First-principles data

RPBE//rev-vdW-DF2 predicts that an atomic chlorine adsorbate layer on the Sc/Si-terminated ScSi(010) slab (bulk cell with c < a < b) (cell cross-section 1.16 nm^2) (remark: not checked against measurements; the program warned about an electronic state) has a mean formation energy per adsorbate (0.9 per nm², against Cl2(g)) of -3.18 eV, a mean formation energy per adsorbate (3.4 per nm², against Cl2(g)) of -3.07 eV, a mean formation energy per adsorbate (5.2 per nm², against Cl2(g)) of -2.88 eV, a mean formation energy per adsorbate (6.9 per nm², against Cl2(g)) of -2.74 eV and a mean formation energy per adsorbate (7.7 per nm², against Cl2(g)) of -2.53 eV.
optB88-vdW//rev-vdW-DF2 predicts that Al(CH$_3$) adlayer on the Cu(111) surface (cell cross-section 0.9 nm^2) (remark: not checked against measurements; the surface itself rearranges; at best metastable in rev-vdW-DF2) has a mean formation energy per adsorbate (12.2 per nm², against Al(s), CH4(g) and H2(g)) of 0.50 eV.